Simulation summary

With PBEsol, we obtain for NaLiS (space group No. 44) an average volume per atom of 19 Å^3/atom. With LDA, we obtain for ordered Ge0.25Si0.75 (space group No. 115) (+1.5% shear strain between [110] and [001]) a computed direct band gap of 0.487 eV. Calculations on L12 PdPt3 with rSCAN (remark: doubtful: the average over energy may be far from the value at the Fermi level itself, and can even change the other way) yield a N(E) within ~0.4 eV of EF of 1.457 states/eV per atom. Calculations on Ba4SeS3 (space group Pm-3m) with PBE+D3(BJ) yield a computed VBM–CBM gap of 2.1 eV.